First-principles data

W solute at the Σ3 (112)[1-10] STGB in fcc Rh, solute at the Rh site with the most free volume, 1 atom per 0.71 nm² by r2SCAN (remark: this method missed its lab check) => solute segregation energy, referenced to a substitutional site in bulk Rh (negative values favour segregation) 0.34 eV